First-principles data

| compound | system | functional | remark | result |
|---|---|---|---|---|
| the reaction CH3F* → CH3* + F* on W(110) | - | r2SCAN+rVV10//rev-vdW-DF2 | not checked against measurements | reaction energy (each species adsorbed separately) -2.48 eV |
| formation of MoOBr2* and H2O* from MoO(OH)Br2* and H* on the (001) facet of β-Mo2N terminated by both molybdenum and nitrogen | - | r2SCAN+rVV10//rev-vdW-DF2 | this method puts whole depositions too far uphill | reaction energy (each species adsorbed separately) 1.62 eV |
| H-elimination step cyclo[C(CHC)CH(O)CCHCHCH]* → cyclo[C(CHC)CCHCHCCH(O)]* + H* on an Ru(10-15) slab | - | RPBE//rev-vdW-DF2 | not checked against measurements | reaction energy (each species adsorbed separately) 0.13 eV |
| reaction Co(CH3CH(CH3)NC(CH2)NCH(CH3)CH3)(iPr-amd)* → Co(iPr-amd)* + CH3CH(CH3)NC(CH2)NCH(CH3)CH3* on Si-terminated CoSi2(111) | iPr-amd: N,N'-diisopropylacetamidinate | optB88-vdW//rev-vdW-DF2 | this method puts whole depositions too far uphill | reaction energy (each species adsorbed separately) -1.63 eV |
| reaction ZrCpCl2* → ZrCpCl* + Cl* on Si-terminated ZrSi2(021) (axes c < a < b) | - | RPBE//rev-vdW-DF2 | this method puts whole depositions too far uphill | reaction energy (each species adsorbed separately) 0.00 eV |
| SiBr_ads → Br_ads + Si_ads step on the Si-terminated Mo3Si(110) surface | - | rev-vdW-DF2 | not checked against measurements | reaction energy (each species adsorbed separately) -0.27 eV |
| reaction Ru(acac)2* → Ru(CH3C(O)CC(CH3)O)(acac)* + H* on Al-terminated RuAl(100) | acac: acetylacetonate | rev-vdW-DF2 | this method puts whole depositions too far uphill | reaction energy (each species adsorbed separately) -0.07 eV |
| reaction chain-C6* → CCCCC* + C* on Si-terminated MnP-type RhSi(011) (axes b < a < c) | chain-C6: a chain of bare carbon atoms | optB88-vdW//rev-vdW-DF2 | not checked against measurements | reaction energy (each species adsorbed separately) 1.06 eV |
| amorphous SiO2 with 4.1 OH per nm² | reaction O-H* + MoOCl4 → O-MoOCl3* + HCl at a full inhibitor layer of ethanol (bound by EtOH + OH* → C2H5O* + H2O; 3.4 per nm²), less one molecule per cell,, 1.45 nm² cell | r2SCAN+rVV10 | not checked against measurements; one patch of a glass that a learned potential made; the slab has a lower form | reaction energy (from the separated reactants to the adsorbed products) -0.32 eV |
| amorphous Si3N4 film surface with NH2 and NH site densities of 4.3 and 4.3 nm⁻², respectively | reaction N-H* + MoCl5 → N-MoCl4* + HCl at a full inhibitor layer of benzotriazole (bound by benzotriazole + NH2* → C6H4N3* + NH3; 3.4 per nm²), 1.16 nm² supercell | optB88-vdW//r2SCAN+rVV10 | not checked against measurements; its edge-sharing tetrahedra may be unusually reactive; one patch of a glass that a learned potential made; other bonds change too; the slab has a lower form | reaction energy (from the separated reactants to the separated products) 0.61 eV |
| amorphous Al2O3 film surface with an areal OH density of 7.2/nm² | reaction OH* + Hacac → acac* + H2O (Hacac = acetylacetone (enol)), 1.11 nm² supercell | HSE06-D3(BJ)//r2SCAN+rVV10 | not checked against measurements; one patch of a glass that a learned potential made; other bonds change too; the slab has a lower form | reaction energy (from the separated reactants to the adsorbed products) -1.05 eV; reaction energy (from the separated reactants to the separated products) -0.29 eV; desorption energy of the gaseous product 0.76 eV |
| O-covered Pt(111) (3.7 O atoms per nm² on the terrace) | etch step *PtO + *O → PtO2(g) (the Pt is an adatom, and takes O from the terrace), 1.07 nm² surface cell | rev-vdW-DF2//r2SCAN+rVV10 | not checked against measurements; its electronic state is in doubt; the path was followed in a higher electronic state | reaction energy (to the adsorbed products, before desorption) -0.42 eV; desorption energy of the gaseous product 1.96 eV |
| the reaction AlCl* → Al* + Cl* on Ir(111) | - | optB88-vdW//rev-vdW-DF2 | this method puts whole depositions too far uphill | reaction energy (each species adsorbed separately) 1.09 eV |
| AlH2Cl* → AlHCl* + H* on Al/Ni-terminated NiAl(110) | - | r2SCAN+rVV10//rev-vdW-DF2 | this method puts whole depositions too far uphill | reaction energy (each species adsorbed separately) -0.33 eV |
| disordered RuO2 on Ru(0001) with an OH density of 3.8 nm⁻² (ruthenium native-oxide model) | reaction aniline → NHPh* + H* (by N-H scission), 1.57 nm² supercell | optB88-vdW//r2SCAN+rVV10 | not checked against measurements; its electronic state is in doubt; one patch of a glass that a learned potential made | reaction energy (from the separated reactants to the adsorbed products, with the surface annealed) -0.87 eV |
| InP(110) clean surface | reaction Te (adatom) + P (top layer) → Te (top layer) + P (adatom) (an adatom's exchange into the top layer), 1.47 nm² surface cell | HSE06-D3(BJ)//r2SCAN+rVV10 | not checked against measurements | reaction energy 0.66 eV; reaction energy (to the product, at the best site found) 0.50 eV |
| the reaction CCCC* → 2 C2* on Mo(110) | - | r2SCAN+rVV10//rev-vdW-DF2 | not checked against measurements | reaction energy (each species adsorbed separately) -1.02 eV |
| conversion of adsorbed CH2CHCHCH2O and adsorbed oxygen into adsorbed CH2CHCHCHO and adsorbed OH on Rh(211) | - | optB88-vdW//rev-vdW-DF2 | not checked against measurements | reaction energy (each species adsorbed separately) -0.86 eV |
| Si(111) whose top-layer Si atoms each carry one Br | etch step (*Si)3SiBr + Br(g) → (*Si)2SiBr2 + *Si• (Br• breaking the Si-Si back bond), 1.15 nm² surface cell | RPBE//r2SCAN+rVV10 | not checked against measurements; a ligand bridges two atoms, which the equation doesn't show; its electronic state is in doubt; other bonds change too; the product isn't quite the equation's; without the halogen atom's spin-orbit coupling | reaction energy (from the separated reactants to the product) 1.98 eV |
| fluorinated beta-Ga2O3(010), 11.6 F/nm² | ligand transfer F* + Zn(C2H5)2 → C2H5* + ZnF(C2H5), which hands C2H5 to a top Ga atom (originally bonded to 3 F and 2 O), 1.37 nm² surface cell | RPBE//r2SCAN+rVV10 | not checked against measurements; the product has a lower form; the surface is metastable, as it has a lower form | reaction energy (from the separated reactants to the separated products) 0.38 eV; desorption energy of the gaseous product 0.65 eV |
| the reaction CHNH2* → NH2* + CH* on Ni/Si-terminated NiSi(111) | - | optB88-vdW//rev-vdW-DF2 | not checked against measurements | reaction energy (each species adsorbed separately) -0.57 eV |
| conversion of adsorbed CH3CH(C)NCHCNC(CH2)CH2 and adsorbed oxygen into adsorbed CH3CH(C)NCHCNC(CH)CH2 and adsorbed OH on Ni(111) | - | optB88-vdW//rev-vdW-DF2 | not checked against measurements | reaction energy (each species adsorbed separately) 0.80 eV |
| clean (100) surface of TiN | reaction [C2H5O]* + MoOCl4 → Cl* + [C2H5O]MoOCl3 at a full inhibitor layer of ethanol (bound by EtOH → C2H5O* + ½ H2; 6.7 per nm²), 1.78 nm² supercell | optB88-vdW//r2SCAN+rVV10 | not checked against measurements | reaction energy (from the separated reactants to the separated products) -0.40 eV |
| elementary reaction Ta(NH2)I* + H* → Ta(NH2)* + HI* on ε-TaN(10-11) with N termination | - | rev-vdW-DF2 | this method puts whole depositions too far uphill | reaction energy (each species adsorbed separately) 2.52 eV |
| conversion of adsorbed CH3C(CH)O and adsorbed oxygen into adsorbed CH3C(C)O and adsorbed OH on Cu(111) | - | rev-vdW-DF2 | not checked against measurements | reaction energy (each species adsorbed separately) 0.27 eV |
| reaction Sc(Cp)* + H* → Sc* + CpH* on Al/Sc-terminated Al3Sc(111) | - | optB88-vdW//rev-vdW-DF2 | this method puts whole depositions too far uphill | reaction energy (each species adsorbed separately) 2.13 eV |
| dissociation of adsorbed SiBr2Cl2 into adsorbed SiBrCl2 and adsorbed Br on the Si-terminated (021) surface of C49-TiSi2 (indexed with a < c < b) | - | optB88-vdW//rev-vdW-DF2 | not checked against measurements | reaction energy (each species adsorbed separately) -1.29 eV |
| the reaction Si3H8* + Cl* → SiH3SiH2SiH2* + HCl* on Si-terminated TaSi2(10-12) | - | optB88-vdW//rev-vdW-DF2 | not checked against measurements | reaction energy (each species adsorbed separately) 0.57 eV |
| CHCHCC* → CCHCC* + H* on Al/Co-terminated CoAl(110) | - | r2SCAN+rVV10//rev-vdW-DF2 | not checked against measurements; the slab's lower magnetic state isn't used | reaction energy (each species adsorbed separately) -0.21 eV |
| Si32C16O48H32 supercell representing OSG (SiCOH) with one CH2 bridge per three oxygen bridges | reaction Si-O + H2 → Si-H + H-O of one molecule with one Si-O bond, one bond selected for low E_product, r = 1.62 Å, θ(Si–O–Si) = 162°, nearest neighbors of attacked Si: 4 O, of leaving O: 2 Si | r2SCAN+rVV10 | this method missed its lab check on reaction energies; the glass is a bond-switching model | reaction energy (from the free gas and the empty glass, negative if favourable) 0.81 eV |
| InN(10-10) clean surface | reaction Ge (adatom) + In (top layer) → Ge (top layer) + In (adatom) (an adatom's exchange into the top layer), 1.61 nm² surface cell | HSE06-D3(BJ)//r2SCAN+rVV10 | not checked against measurements | reaction energy -1.04 eV |
| OH-covered a-HfO2 with 6.7 OH nm⁻² | reaction O-H* + O-Hf(C5H5)(NMe2)2* → (O)2Hf(C5H5)(NMe2)* + HNMe2 (later ligand exchange; following O-H* + HfCp(NMe2)3 → O-Hf(C5H5)(NMe2)2* + HNMe2; the grafted Hf is bonded to one O and one OH of the surface), 1.19 nm² surface cell | rev-vdW-DF2//r2SCAN+rVV10 | not checked against measurements; one patch of a glass that a learned potential made | reaction energy (to the separated products) -0.52 eV; reaction energy (to the adsorbed products, before desorption) -0.24 eV |